Calculated properties

## HfZrGe2O8 (space group Pm)
MACE-MPA-0 (machine-learned potential) results
compression modulus: 92 GPa

## GdY$_{2}$Fe$_{9}$ (space group R3m)
SevenNet-l3i5 (machine-learned potential) results
compression modulus: 100 GPa

## CrMoCN (space group P3m1)
MACE-MPA-0 (machine-learned potential) results
compression modulus: 347 GPa

## InGaSe$_{3}$ (space group R3m)
PBE+D4 results
compression modulus: 38 GPa

## PdNiGaAl (space group P4mm)
DFT (PBEsol) results
compression modulus: 172 GPa

## CsRbNa$_{4}$B$_{2}$O$_{6}$ (space group Pmm2)
DFT (PBE) results
compression modulus: 46 GPa

## Y3InP3N (space group P4/mmm)
SevenNet-0 (machine-learned potential) results
compression modulus: 91 GPa

## WNb2MoO10 (space group P-4m2)
CHGNet 0.3.0 (machine-learned potential) results
compression modulus: 52 GPa

## In$_{2}$CS (space group R3m)
DFT (PBE) results
compression modulus: 63 GPa

## Cs$_{6}$O$_{2}$ICl (space group P-6m2)
SevenNet-l3i5 (machine-learned potential) results
compression modulus: 14 GPa

## Y$_{2}$Sc$_{2}$AlN$_{5}$ (space group R3m)
PET-OMat-S (machine-learned potential) results
compression modulus: 179 GPa

## Li$_{9}$Bi$_{2}$Sb (space group Immm)
BLYP results
compression modulus: 28 GPa